Simulation summary

At the PBEsol on HSE06 geometries level, Cd at the In position in bixbyite In2O3 in No. 206 (charge 0, spin 1/2, on the In site with 6 O at a mean 2.19 Å, about C2 symmetry, nucleus: In with 6 O at 2.13 to 2.24 Å, 2.24 Å from the atom with the most spin, mean of 2 alike) (remark: the sign means little, as η is near 1) shows a quadrupolar coupling constant C_Q of ¹¹⁵In of 98.3 MHz.